Computed values

LAK on r2SCAN geometries run on non-crystalline In-Zn oxide of metal composition In:Zn = 5:1, In atom (bonded to 6 O at 2.07 to 2.43 Å), defect-free quenched configuration #4 (remark: such values missed their lab check, which had only other elements; a learned potential made the glass) finished: nuclear quadrupole interaction constant C_Q(¹¹⁵In) = 181 MHz
HSE06 on r2SCAN geometries run on non-crystalline In-Ga oxide of metal composition In:Ga = 2:1, In atom (bonded to 7 O; 3.20 Å from the defect) at interstitial H (charge +1; as a hydroxyl; nearest metals In at 2.3 Å, In at 2.6 Å, In at 2.7 Å, In at 2.7 Å and Ga at 3.0 Å) (remark: such values missed their lab check, which had only other elements; a learned potential made the glass) finished: nuclear quadrupole interaction constant C_Q(¹¹⁵In) = -172 MHz